Simulation summary

crystal	symmetry	case	method	remark	substitution energy [eV]
CuAu-I-type Ga2AsSb	-	Be dopant on a Ga site, 1 out of 16	GGA-PBEsol	doubtful	0.4
Hf2Ti5N7	P-1	Bi substituting for Ti (site 3 of 3), 1 in 10	PET-OMat-S (machine-learned potential)	-	7.9
Re4As6S3	No. 160	vanadium dopant on a Re site (next to 3 As, 3 Re and 3 S), 1 out of 8	MACE-MPA-0 (machine-learned potential)	-	-0.3
Pb2ZrTiO6 (lead zirconate titanate 50/50)	No. 99	Bi dopant on a Pb site, 1 out of 6	SevenNet-0 (machine-learned potential)	-	0.8
BaN2 (barium diazenide)	No. 15	C dopant on a N site, 1 out of 16	GGA-PBEsol	-	0.5
ceria (ceric oxide)	-	Cl dopant on an O site, 1 out of 16	SevenNet-l3i5 (machine-learned potential)	-	3.2
pyrargyrite (silver orthothioantimonite)	No. 161	Si dopant on a Sb site, 1 out of 4	LDA	doubtful: it includes the strain energy of another functional's geometry	0.3
Ge3Si	No. 187	Ga dopant on a Si site, 1 out of 8	GGA-PBEsol	-	0.1
InGa3Al2N6	No. 6	Sc dopant on an Al site (site 2 of 2), 1 out of 4	GGA-PBEsol	-	-0.1
HfTiSe4	No. 164	S dopant on a Se site (next to 3 Ti), 1 out of 16	LDA	doubtful: it includes the strain energy of another functional's geometry	-0.5
rocksalt stannous telluride	No. 225	Br dopant on a Te site, 1 out of 16	GGA-PBE	doubtful: it includes the strain energy of another functional's geometry	0.0
Ti2MnCo	No. 225	W dopant on a Ti site, 1 out of 16	rSCAN	doubtful: it includes the strain energy of another functional's geometry	0.7
CdAl2O4	I41/amd	In substituting for Cd, 1 in 4	GGA-PBE	-	0.7
Cu2ZnSnSe4	I-42m	S substituting for Se, 1 in 16	LDA	doubtful: it includes the strain energy of another functional's geometry	-0.5
Cu (copper)	-	substitutional Ni, 1 out of 27	PET-OMat-S (machine-learned potential)	-	0.0
W3GeSi5	No. 44	As dopant on a Si site (next to 5 Si and 5 W), 1 out of 15	GGA-PBE	-	1.2
Ti8N5	No. 115	C dopant on a N site (site 2 of 4), 1 out of 10	SevenNet-l3i5 (machine-learned potential)	-	2.5
Pd5CaSe	No. 123	Zn dopant on a Ca site, 1 out of 4	PET-OMat-S (machine-learned potential)	-	1.0
Si (elemental silicon)	-	substitutional C, 1 out of 54	LDA	doubtful: it includes the strain energy of another functional's geometry	1.6
SrGa2	P6/mmm	La substituting for Sr, 1 in 8	PET-MAD-S 1.6 (machine-learned potential)	-	-0.6
MgAl2O4 (magnesium aluminium oxide)	No. 160	F dopant on an O site (site 2 of 4), 1 out of 16	SevenNet-l3i5 (machine-learned potential)	-	2.3
W2S3Se	No. 156	I dopant on a Se site, 1 out of 4	r²SCAN	doubtful: it includes the strain energy of another functional's geometry	2.4
Al2SbAs	P-4m2	Sn substituting for Al, 1 in 16	PET-OMAD-S (machine-learned potential)	-	0.7
In2AlAs3	No. 119	Hg dopant on an Al site, 1 out of 5	PET-MAD-S 1.6 (machine-learned potential)	-	1.6